First-principles data

Crystal, Space group, System, Theory, Remark, Result
dimerized Si₀.₅Ge₀.₅(100)-(2×1) with all dimer atoms singly capped by hydrogen, -, "etch step (*Ge)2(*GeH)SiF + HF(g) + H2O(g) → (*Ge)(*GeH)SiF2 + *GeH + H2O(g) (HF breaking the Si-Ge back bond, with H2O as the proton's relay), central Si with r(Si–F) = 1.61 Å and r(Si–Ge) = 2.38, 2.39, 2.45 Å before reaction, scissile bond 2.39 Å, A_cell = 1.22 nm²", HSE06-D3(BJ)//r²SCAN+rVV10 with a ωB97M-V cluster correction, r2SCAN+rVV10 missed its lab check on barriers; a higher saddle may lie on the way; one random arrangement of the alloy; the saddle covers only a later part of the step, forward barrier from the adsorbed state 1.14 eV; ΔE‡ measured from the separated reactants 0.33 eV
reaction Co(tmeda)Cl2* → Co(CH3N(CH3)CH2CHN(CH3)CH3)Cl2* + H* on Si-terminated CoSi2(111) precovered with 6.1 Co per nm², -, "1.49 nm² cell, tmeda: tetramethylethylenediamine", harmonic transition-state theory on optB88-vdW//rev-vdW-DF2, "the same calculation in rev-vdW-DF2 missed its lab check on clean surfaces' barriers; the barrier may be too high, as the path starts above the reactants' lowest state; may be too fast, as any rise to the separated fragments isn't counted", log10 of the reactive sticking probability at 300 °C 0.0
MoO₂(acac)2 adsorbed on Mo(110) precovered with 14.3 Zn per nm², -, "1.75 nm² cell, acac: acetylacetonate", rev-vdW-DF2, this method missed its lab check on clean surfaces, adsorption energy E_ads (negative = bound) -1.68 eV
"hydroxylated α-cristobalite SiO₂(101) (single silanols, 4.9 OH/nm²)", -, "reaction Mg-O-H* + TiCl4 → Mg-O-TiCl3* + HCl (next cycle's ligand exchange; following O-H* + MgCp2 → O-Mg(C5H5)* + CpH and then O-Mg(C5H5)* + H2O → O-Mg(OH)* + CpH; the grafted Mg is bonded to two O and one OH of the surface), computational cell spanning 1.63 nm^2", r²SCAN+rVV10, not checked against measurements; includes a rearrangement of the surface; other bonds change too; the reference surface relaxed to a lower form; the starting fragment isn't quite the equation's, energy change on reactant adsorption (adsorbed minus separated) -1.40 eV
"amorphous multicomponent oxide with In, Ga and Zn cations in a mole ratio of 1:1:4", -, "O atom (bonded to 4 Zn; 2.96 Å from the defect) at interstitial H (charge +1; as a hydroxyl; nearest metals Zn at 2.3 Å, Ga at 2.4 Å, Zn at 2.5 Å, Ga at 2.6 Å and Zn at 3.1 Å)", HSE06 on r²SCAN geometries, such values missed their lab check; a learned potential made the glass; includes a lasting rearrangement of the glass, C_Q (e²qQ/h) of ¹⁷O 2.27 MHz
"amorphous multicomponent oxide with In, Ga and Zn cations in a mole ratio of 1:1:2", -, "O atom (bonded to 2 In and 1 Ga; 3.97 Å from the defect) at interstitial H (charge +1; as a hydroxyl; nearest metals Zn at 2.3 Å, Zn at 2.4 Å, Ga at 2.8 Å, Zn at 3.1 Å and Ga at 3.2 Å)", DFT (r2SCAN), "not checked against measurements; a learned potential made the glass; without the cell's charged background, about 0.2 eV higher per unit of positive charge; with the core hole its sign may differ", "O 1s binding energy shift without final-state effects, relative to the O average in the defect-free film 0.07 eV; initial-state O 1s core-level binding energy shift relative to the same atom in the defect-free structure -0.03 eV"
Nb3Al, Pm-3n, "free-standing 0.49 nm thick (111) film, 7 atomic layers, both faces Al-terminated, 300 K, current along [1-21]", RPBE on rescaled r²SCAN geometries, not checked against measurements; very sensitive to the Fermi level, ballistic conductance per unit width G/W 2.67 G₀/nm; area-specific ballistic conductance G_bal/A 0.420 ×10¹⁵ S/m²; ratio of ballistic conductance per cross-sectional area to that of the bulk 0.420; σ/σ_bulk in the constant relaxation time approximation with τ = τ_bulk 0.378
β-Si3N4(0001) with 6.0 NH2 and 6.0 NH per nm², -, "band of the Si-N stretch of NH2 bonded to Si (3 modes per cell) at the reacting site before the step N-H* + Ru(EtCp)(dmpd) → N-Ru(EtCp)* + Hdmpd (dmpd = 2,4-dimethylpentadienyl), 1.5 nm² cell", DFT (PBEsol), -, ⟨d⟩ of the stretching bonds 1.732 angstrom
"Ge(100)-(2×1) with one OH and one H on each dimer, all OH on the same side of the dimer row, after replacing 0.8 OH per nm² by Cl", -, "reaction OH(surface) + 1/2 Cl2(g) → Cl(surface) + 1/2 O2(g) + 1/2 H2(g), in-plane supercell area: 1.28 nm2", rev-vdW-DF2//r²SCAN+rVV10, r2SCAN+rVV10 missed its lab check on metals, mean ΔE_rxn from zero up to this coverage 0.94 eV
A-type La₂O₃, -, "carbon substituting for oxygen, spin-polarized, total moment 2 μB at charge state 0 and 1 μB at charge state -1", DD-r²SCAN, such values missed their lab check, FWHM at 0 K of the luminescence from electron capture by a centre of charge 0 0.42 eV
the reaction SiH2CH3* → SiHCH3* + H* on Si-terminated HfSi(210) (axes b < c < a), -, -, harmonic transition-state theory on r²SCAN+rVV10//rev-vdW-DF2, the same calculation in rev-vdW-DF2 missed its lab check on barriers, "log10 of the forward rate constant in s⁻¹ at 200 °C 10.4; log10 of the forward rate constant in s⁻¹ at 300 °C 10.9; log10 of the forward rate constant in s⁻¹ at 400 °C 11.3; 300 °C reverse rate constant per site at unit coverages, log10(k/s⁻¹) 11.9"
amorphous In-Ga oxide (In:Ga = 3:1), -, "O atom (of a hydroxyl; neighbours Ga at 1.97 Å (which has 5 O), In at 2.13 Å (4 O), In at 2.60 Å (6 O); H at 0.988 Å; 0.99 Å from the defect) at interstitial H (charge +1; as a hydroxyl; nearest metals Ga at 2.5 Å, In at 2.6 Å, In at 2.9 Å, In at 3.0 Å and In at 3.1 Å)", r²SCAN ΔSCF, "a learned potential made the glass; without the cell's charged background, about 0.2 eV higher per unit of positive charge", O 1s binding energy relative to the average for oxygen in the defect-free film 1.99 eV
oxygen vacancy (V_O) in a-In₂O₃, -, "sample #2, 180 atoms", HSE06 + transition-state theory with r²SCAN prefactors, a learned potential made the glass; not checked against measurements; corrected for the glass's own relaxation, "Ea of defect diffusion in charge state +2, 100–400 °C 1.33 eV; log10 of the diffusion pre-exponential factor D0 in cm²/s, charge state +2, 100 to 400 °C -0.6"
2H-WSe₂, -, "phosphorus substituting for selenium, spin-polarized, total moment 1 μB at charge state 0 and 0 μB at charge state -1", DFT (r2SCAN), depends on the cell's size; such values missed their lab check, "Franck–Condon relaxation energy in charge state 0 after a vertical transition from charge state -1 0.02 eV; S (q = 0, from the q = -1 geometry) 0.98; ħΩ (charge 0, 0/-1 configuration coordinate) 15 meV; Franck–Condon relaxation energy in charge state -1 after a vertical transition from charge state 0 0.02 eV; S (q = -1, from the q = 0 geometry) 1.1; ħΩ (charge -1, 0/-1 configuration coordinate) 17 meV"
encounter complex in the gas-phase protolytic reaction of SiH₂IOH with H₂O yielding SiH₂(OH)₂ and HI, -, spin-zero state, PBE0-D3(BJ)//ωB97X-D3(BJ), not checked against measurements, 298 K enthalpy referenced to the isolated reactants -31.2 kJ/mol
O₂(ads) → 2 O(ads) on the Ru(101̄5) surface with a preadsorbed dmbd coverage of 1.2 nm⁻², -, "1.69 nm² cell, dmbd: 2,3-dimethylbutadiene", RPBE//rev-vdW-DF2, -, reverse Ea relative to isolated adsorbed products 3.55 eV